Computed values

zinc-blende GaAs (F-43m), Cd on Ga's site, in its lowest form at each charge / HSE06 hybrid DFT / triply degenerate eigenvalue of the elastic dipole tensor (q = -1, E_F = E_v, > 0 for dilatation of the crystal): 4.3 eV